First-principles data

compound & symmetry & case & functional & remark & result & measured \\
\hline
orthorhombic La3TiAl2O9 & Cmmm & (001) biaxial strain, ε_∥ = +1.6%, ε_⊥ = 0 & DFT (r2SCAN) & - & average distance from each atom to its closest neighbor 2.062 Å; shortest Ti–neighbor distance in the first coordination shell 1.932 Å; longest Ti bond length in the first coordination shell 2.024 Å & - \\
monoclinic PtCu & C2/m & ordered, space group R-3m & DFT-PBEsol & - & lattice parameter a 4.672 Å; unit cell dimension b 2.697 Å; unit-cell parameter c 4.531 Å; ρ_calc 16.02 g/cm^3; average distance from each atom to its closest neighbor 2.636 Å & PtCu (rhombohedral mineral, R-3m): density = 15.63 g/cm³ (calculated from X-ray cell) \\
MgAl2CGe & P3m1 & at 1.5 GPa & DFT-PBEsol & - & DOS within ~0.2 eV of E_F 0.203 states/eV per atom & - \\
cubic RbF & F-43m & - & DFT-PBEsol & - & incompressibility 20 GPa & RbF (Fm-3m): bulk modulus = 26.2 GPa \\
orthorhombic TiTaAl6 & Cmmm & +1.5% isotropic strain within the (010) plane & DFT-PBE & - & DOS within ~0.2 eV of E_F 0.325 states/eV per atom; E_strain 6.124 meV atom⁻¹; average in-plane stress (tensile positive) 4.059 GPa & - \\
trigonal Li3Ag3Cl5Br & P3m1 & - & DFT-PBE & - & theoretical smallest valence-to-conduction band gap at the same k-point 1.563 eV & - \\
rhombohedral Ge5Si3 & R3m & +1.5% strain applied along the [0001] axis & GFN1-xTB (tight binding) & doubtful: the gap is so narrow that the bands may be inverted & hole effective mass (harmonic mean over directions) 0.140 m_0 & - \\
rhombohedral PtCoOSe & R3m & +0.8% isotropic strain within the (0001) plane & DFT-PBEsol & - & mean Fermi velocity ⟨v_F⟩ 3.325 10⁵ m/s; E_strain 0.857 meV atom⁻¹; average in-plane stress (tensile positive) 1.748 GPa & - \\